First-principles data

At the r²SCAN + SOC level, monoclinic Ba2CaIn2As4 (space group C2/m, #12) (remark: The undoped crystal's own electrons and holes change the coefficient by 10 μV/K or more up to 10¹⁹ per cm³ at 600 K and up to 10¹⁹ at 900 K, and the second set's often at heavier doping and lower temperature too. Those values, of which some even have their sign reversed, hang on the gap, and on giving electrons and holes the same relaxation time. r2SCAN usually makes a gap too narrow. HSE06 gives these bands a gap of 0.76 eV) shows a undoped Seebeck coefficient (best conducting, 300 K) of -825 μV/K, a undoped Seebeck coefficient (best conducting, 600 K) of -487 μV/K, a undoped Seebeck coefficient (best conducting, 900 K) of -378 μV/K, a undoped Seebeck coefficient (second, 300 K) of 222 μV/K, a undoped Seebeck coefficient (second, 600 K) of 254 μV/K and a undoped Seebeck coefficient (second, 900 K) of 272 μV/K. At the r²SCAN + SOC level, hexagonal YMgAl (space group P-62m, #189) (remark: The undoped crystal's own electrons and holes change the coefficient by 10 μV/K or more up to 10²¹ per cm³ at 300 K, up to 10²¹ at 600 K and up to 10²¹ at 900 K, and the second set's often at heavier doping and lower temperature too. Those values, of which some even have their sign reversed, hang on the overlap, and on giving electrons and holes the same relaxation time. r2SCAN can close a real gap. HSE06 gives these bands no gap) shows a undoped Seebeck coefficient (300 K) of -17 μV/K, a undoped Seebeck coefficient (600 K) of -26 μV/K and a undoped Seebeck coefficient (900 K) of -24 μV/K. At the HSE06 + SOC level, NaCd4P3 (space group R-3m) shows a undoped Seebeck coefficient (a, 600 K) of -403 μV/K, a undoped Seebeck coefficient (a, 900 K) of -280 μV/K, a undoped Seebeck coefficient (c, 600 K) of -401 μV/K and a undoped Seebeck coefficient (c, 900 K) of -226 μV/K. According to r²SCAN + SOC, orthorhombic K2NaGaAs2 (space group Ibam, #72) has a undoped Seebeck coefficient (a, 900 K) of -406 μV/K, a undoped Seebeck coefficient (b, 900 K) of -845 μV/K and a undoped Seebeck coefficient (c, 900 K) of -727 μV/K. According to r²SCAN + SOC, orthorhombic Y2Ru3Ge5 (space group Ibam, #72) (remark: The undoped crystal's own electrons and holes change the coefficient by 10 μV/K or more up to 10²⁰ per cm³ at 300 K, up to 10²¹ at 600 K and up to 10²¹ at 900 K, and the second set's often at heavier doping and lower temperature too. Those values hang on the overlap, and on giving electrons and holes the same relaxation time. HSE06 gives these bands no gap) has a undoped Seebeck coefficient (300 K) of 7 μV/K, a undoped Seebeck coefficient (600 K) of 9 μV/K and a undoped Seebeck coefficient (900 K) of 10 μV/K. According to HSE06 + SOC, monoclinic Ba7Bi4O (space group C2/m, #12) has a undoped Seebeck coefficient (600 K) of -695 μV/K and a undoped Seebeck coefficient (900 K) of -506 μV/K. At the HSE06 + SOC level, Ba2Cu2ThS5 (space group C2/m) shows a undoped Seebeck coefficient (900 K) of -488 μV/K. At the HSE06 + SOC level, orthorhombic Sr4Bi2S (space group Cmce, #64) shows a undoped Seebeck coefficient (c, 300 K) of -901 μV/K, a undoped Seebeck coefficient (c, 600 K) of -479 μV/K and a undoped Seebeck coefficient (c, 900 K) of -342 μV/K. At the HSE06 + SOC level, Cu2ZnSiTe2S2 (space group C2) shows a undoped Seebeck coefficient (900 K) of -517 μV/K. At the HSE06 + SOC level, monoclinic BiAs3S6 (space group P2_1/m, #11) shows a undoped Seebeck coefficient (600 K) of -441 μV/K and a undoped Seebeck coefficient (900 K) of -311 μV/K. At the HSE06 + SOC level, tetragonal Ga4GeSb2Te (space group I-42m, #121) shows a undoped Seebeck coefficient (600 K) of -287 μV/K and a undoped Seebeck coefficient (900 K) of -210 μV/K. According to r²SCAN + SOC, Tl2SnO3 (space group Pnma) has a undoped Seebeck coefficient (a, 900 K) of -533 μV/K, a undoped Seebeck coefficient (b, 900 K) of -183 μV/K and a undoped Seebeck coefficient (c, 900 K) of -655 μV/K. According to HSE06 + SOC, tetragonal AgHg2AlS4 (space group I-42m, #121) has a undoped Seebeck coefficient (a, 900 K) of -647 μV/K and a undoped Seebeck coefficient (c, 900 K) of -716 μV/K. According to r²SCAN + SOC, monoclinic ordered CdGeAs1.5P0.5 (space group C2, #5) (remark: The undoped crystal's own electrons and holes change the coefficient by 10 μV/K or more up to 10¹⁸ per cm³ at 600 K and up to 10¹⁹ at 900 K, and the second set's often at heavier doping and lower temperature too. Those values hang on the gap, and on giving electrons and holes the same relaxation time. r2SCAN usually makes a gap too narrow. HSE06 gives these bands a gap of 0.83 eV) has a undoped Seebeck coefficient (best conducting, 300 K) of -338 μV/K, a undoped Seebeck coefficient (best conducting, 600 K) of -242 μV/K, a undoped Seebeck coefficient (best conducting, 900 K) of -173 μV/K, a undoped Seebeck coefficient (second, 300 K) of -558 μV/K, a undoped Seebeck coefficient (second, 600 K) of -270 μV/K and a undoped Seebeck coefficient (second, 900 K) of -175 μV/K. At the r²SCAN + SOC level, orthorhombic BaAg2SnS4 (space group I222, #23) (remark: The undoped crystal's own electrons and holes change the coefficient by 10 μV/K or more up to 10¹⁸ per cm³ at 900 K, and the second set's often at heavier doping and lower temperature too. Those values hang on the gap, and on giving electrons and holes the same relaxation time. r2SCAN usually makes a gap too narrow. HSE06 gives these bands a gap of 1.38 eV) shows a undoped Seebeck coefficient (a, 600 K) of -230 μV/K, a undoped Seebeck coefficient (a, 900 K) of -151 μV/K, a undoped Seebeck coefficient (b, 600 K) of -6 μV/K, a undoped Seebeck coefficient (b, 900 K) of 27 μV/K, a undoped Seebeck coefficient (c, 600 K) of -188 μV/K and a undoped Seebeck coefficient (c, 900 K) of -124 μV/K. At the HSE06 + SOC level, YNiSb (space group F-43m) shows a undoped Seebeck coefficient (300 K) of 156 μV/K, a undoped Seebeck coefficient (600 K) of 46 μV/K and a undoped Seebeck coefficient (900 K) of 14 μV/K.